At the PBEsol on HSE06 geometries level, iridium at the tin position in cassiterite (SnO2) (charge +2, spin 1/2, about D2h symmetry, nucleus: Sn with 6 O at 2.04 to 2.24 Å, 3.77 Å from the atom with the most spin, mean of 4 alike) (remark: the isotropic part lacks core polarization) shows a Fermi contact term of the ¹¹⁹Sn hyperfine interaction of -33.5 MHz and an anisotropic part (A∥ − a)/2 of the ¹¹⁹Sn hyperfine interaction of -4.51 MHz.